Simulation summary

Y-doped wurtzite AlN with Y on 33.3% of cation sites, (0001) film, in-plane biaxial strain +3%, a single quasi-random Al32Y16N48 configuration by r2SCAN+rVV10 (remark: this method missed its lab check) => basal-plane high-frequency permittivity ε∞,11, 3 ∥ c 5.22, high-frequency dielectric constant parallel to the c axis 5.30